DFT results

Crystal & Symmetry & Case & Method & Result \\
\hline
gallium telluride & - & 2D slab & PET-OMAD-S (machine-learned potential) & lowest ω$_{opt}$(Γ) (< 0 if imaginary) 42.07 cm^-1 \\
niobium diselenide & - & 2D slab, ε$_{biax}$ = +1.5% in plane & r²SCAN & lowest ω$_{opt}$(Γ) (< 0 if imaginary) 125.3 cm^-1 \\
CuIn & P4/mmm & - & PBE & lowest ω$_{opt}$(Γ) (< 0 if imaginary) 102.2 cm^-1 \\
zirconium ditelluride & - & 2D slab, +1% uniaxial strain along the shortest lattice vector, other dimensions fixed & PBE & lowest ω$_{opt}$(Γ) (< 0 if imaginary) 95.34 cm^-1 \\
O$_{3}$TiY & Pm-3m, no. 221 & - & MACE-MPA-0 (machine-learned potential) & lowest ω$_{opt}$(Γ) (< 0 if imaginary) -137.6 cm^-1 \\
2H-niobium disulfide & - & at 6 GPa & PBE+D3(BJ) & lowest ω$_{opt}$(Γ) (< 0 if imaginary) 21.55 cm^-1 \\
RbNaPtI6 & F-43m & - & PBEsol & lowest ω$_{opt}$(Γ) (< 0 if imaginary) -68.72 cm^-1 \\
gamma-gallium selenide & R3m, no. 160 & biaxially strained by +3% in the (0001) plane, cell otherwise fixed & PBE+D3(BJ) & lowest ω$_{opt}$(Γ) (< 0 if imaginary) 54.67 cm^-1 \\
Ni$_{3}$Pb$_{2}$ & R-3m, no. 166 & - & EAM (force field) & lowest ω$_{opt}$(Γ) (< 0 if imaginary) 43.06 cm^-1 \\
Zr2N2S & P63/mmc & - & PBEsol & lowest ω$_{opt}$(Γ) (< 0 if imaginary) 73.78 cm^-1; average electronic part of the relative permittivity 9.754; long-wavelength refractive index n$_{∞}$ averaged over polarisation directions 3.123 \\
2H-zinc selenide & - & - & WC & lowest ω$_{opt}$(Γ) (< 0 if imaginary) 44.26 cm^-1 \\
HfO$_{6}$PbTi$_{2}$ & P4/mmm, no. 123 & - & MACE-MPA-0 (machine-learned potential) & lowest ω$_{opt}$(Γ) (< 0 if imaginary) -170.6 cm^-1 \\